First-principles data

| crystal | symmetry | theory | result |
|---|---|---|---|
| VRh₇ | Fm3̄m | HISS | average DOS within approximately ±0.2 eV of the Fermi level 0.746 states/eV per atom |
| HfTaPd₁₀ | C2/m | mBEEF | average DOS within approximately ±0.4 eV of the Fermi level 0.500 states/eV per atom |
| BaC₂ | C2/c | DFT (r2SCAN) | bulk modulus B_0 41 GPa |
| In2Ga3BSb6 | Pmm2 | BEEF-vdW | theoretical energy band gap 0.0 eV |